Calculated properties

HSEsol gives KCu15Ga16Te32 (P1) (no spin) a theoretical electronic band gap of 1.34 eV.
DFT-HSE06 predicts that AgZnBeAlTe4 (Pc) has a theoretical electronic band gap of 2.58 eV.